hybrid DFT (HSE06) gives a N–Ge defect pair (N_O–Ge_Si) in quartz (silicon dioxide) in P3₂21 (+1 charge state, S = 1, near-C1 symmetry) a total net spin on germanium atoms of 0.00 electrons, a total net spin on nitrogen atoms of 1.80 electrons, a total net spin on oxygen atoms of 0.21 electrons and a total net spin on silicon atoms of -0.01 electrons.